First-principles data

SrHf2F10 (No. 15) was studied in DFT-r2SCAN, where its ratio of bulk to shear moduli (K/G) equals 2.09, its compressional wave velocity equals 3.59 km s⁻¹, its transverse sound velocity equals 1.94 km s⁻¹, its mean acoustic wave velocity equals 2.16 km s⁻¹, its Debye temperature equals 264 K and its κ_ph,min equals 0.70 W/m·K.

Li2CeCoH8 (No. 164) was studied in DFT-r2SCAN, where its E above hull equals 0.0 meV atom⁻¹, its cohesive energy E_c equals 3.00 eV atom⁻¹ and its density ρ equals 3.65 g/cm^3.

Within DFT-r2SCAN, Y2RuRh3Si4 (No. 115) is found to have a 4d-projected electron count per Y site in the occupied bands of 2.0, an occupied Y 4d band centre relative to E_F of -2.92 eV, a 4d-projected electron count per Ru site in the occupied bands of 7.5, an occupied Ru 4d band centre relative to E_F of -2.72 eV, a 4d-projected electron count per Rh site in the occupied bands of 8.4 and an occupied Rh 4d band centre relative to E_F of -3.47 eV.

Within DFT-r2SCAN, EuC10 (Im-3) is found to have a formation energy per atom of 0.2 eV atom⁻¹.

Within DFT-r2SCAN, Zr3NiSb7 (Pnma) is found to have a 4d-projected electron count per Zr site in the occupied bands of 3.2, an occupied Zr 4d band centre relative to E_F of -2.29 eV, a 3d-projected electron count per Ni site in the occupied bands of 8.9, an occupied Ni 3d band centre relative to E_F of -2.20 eV, a 5s-projected electron count per Sb site in the occupied bands of 1.6 and an occupied Sb 5s band centre relative to E_F of -9.54 eV.

Within r2SCAN+rVV10, SrAg2Sb2 (No. 139) is found to have a g(E_F) of 0.43 per eV per atom.

CaIr2Zn5 (Immm) was studied in DFT-r2SCAN, where its ρλ along the worst axis equals 15.8 ×10⁻¹⁶ Ω m².

Within DFT-r2SCAN, Ba2Au3ZnGe4 (No. 115) is found to have a R(450 nm) of 48 %, a R(550 nm) of 46 %, a R(633 nm) of 49 % and a R(650 nm) of 51 %.

Y3AuO (No. 63) was studied in DFT-r2SCAN, where its C11 equals 152 GPa, its C12 equals 66.0 GPa, its C13 equals 65.6 GPa, its C22 equals 139 GPa, its C23 equals 62.6 GPa and its C33 equals 135 GPa.

TaPd6Ag (No. 123) was studied in DFT-r2SCAN, where its average atomic basin volume of tantalum from Bader analysis equals 12.6 Å3, its average atomic basin volume of palladium from Bader analysis equals 15.8 Å3 and its average atomic basin volume of silver from Bader analysis equals 15.5 Å3.

barium zinc fluoride (No. 140) was studied in r2SCAN shifted to the HSE06 gap, where its static refractive index n(0) equals 1.49, its high-frequency dielectric constant equals 2.21, its n at 589 nm equals 1.50, its long-wavelength refractive-index anisotropy equals 0.005, its Δn(589 nm) equals 0.005 and its Abbe's number equals 86. When BaZnF4 (Cmc21) is measured, the refractive index is 1.498 (single crystal, least principal value, along b axis (A21am setting)).

Within DFT-HSE06, Hg2In2ZrCl6 (No. 12) is found to have a calculated band gap of 1.4 eV.